Ti$_{3}$GeAs$_{4}$O$_{2}$ (space group P1); PBE (remark: doubtful: the cell and its end members may not have kept one structure); energy of mixing from Ge2As2O and Ti2As2O in the Cmc21 structure 91.32 meV/atom
TiGeAs2O (space group P21); PBE (remark: doubtful: the cell and its end members may not have kept one structure); energy of mixing from Ge2As2O and Ti2As2O in the Cmc21 structure 94.31 meV/atom
TiGe$_{3}$As$_{4}$O$_{2}$ (space group P1); RPBE (remark: doubtful: it includes the strain energy of another functional's geometry); energy of mixing from Ge2As2O and Ti2As2O in the Cmc21 structure 72.65 meV/atom